crystal; symmetry; system; theory; remark; result
Rb2Al2BiAsH2; Pm; 1/1 superlattice; PET-MAD-S 1.6+D3(BJ) (machine-learned potential); -; "isotropic shear modulus μ (Hill approximation) 19.57 GPa; Young's modulus E in the Hill approximation 48.56 GPa; Poisson's ratio ν_H in the Hill approximation 0.241; longitudinal sound speed in the polycrystalline material 3.712 km s⁻¹; polycrystalline transverse sound velocity 2.169 km s⁻¹; Debye temperature Θ_D from the average sound velocity 243.3 K"
Al3Ga3N3P2As; P1; 2/2 superlattice; SevenNet-0 (machine-learned potential); -; E_form -0.44 eV atom⁻¹
SrRhNiBiSb; P4/nmm; 1/1 superlattice; WC; doubtful: it includes the strain energy of another functional's geometry; E_form -0.54 eV atom⁻¹
Pd3Cu2Sb; Cmmm; -; DFT (PBEsol); -; "near-Fermi-level density of states (DOS, window half-width ≈ 0.4 eV) 0.367 states/eV per atom; isotropic shear modulus μ (Hill approximation) 53.62 GPa; Young's modulus E in the Hill approximation 145.4 GPa; maximum phonon frequency at Γ (simulation cell) 203.0 cm^-1; Poisson's ratio ν_H in the Hill approximation 0.356; longitudinal sound speed in the polycrystalline material 4.709 km s⁻¹"
NiSiGe; P4/nmm; 1 + 1 superlattice; DFT-LDA; -; bulk modulus K 145 GPa
MgCu2SnS4; P-42m; -; DFT (r2SCAN); -; "onset of the high-absorption region (α ≥ 10/μm) 1.597 eV; optical reflectivity at a wavelength of 589 nm 22.22 %; refractive index at a wavelength of 589 nm 2.612; Im(ñ) at 589 nm 0.620; refractive index at a wavelength of 193 nm 2.355; Im(ñ) at 193 nm 1.259"
MnIr2Co; P4/mmm; -; SevenNet-0 (machine-learned potential); -; "isotropic shear modulus μ (Hill approximation) 70.31 GPa; Young's modulus E in the Hill approximation 191.5 GPa; elastic tensor component C11 270.6 GPa; elastic tensor component C12 194.7 GPa; elastic tensor component C13 214.5 GPa; elastic tensor component C33 305.5 GPa"
ordered IrSn0.5Ge0.5; Pmma; 1/1 superlattice; DFT (PBEsol); -; E_form -0.17 eV atom⁻¹